First-principles data

| crystal | space group | system | functional | result |
|---|---|---|---|---|
| InAlN2 | Cm | - | r2SCAN | hole conductivity effective mass (directional harmonic mean) 1.392 m_e |
| V5BSi3 | P63/mcm | - | PBE | a-axis lattice constant 7.210 angstrom; unit-cell parameter c 4.842 angstrom |
| cubic AlSe8V4 | F-43m | - | r2SCAN | magnetic moment 0.44 μ_B/atom |
| TiPtSiGe | Pmn21 | +2% uniaxial strain along [100] | PBEsol | calculated band gap 0.00 eV |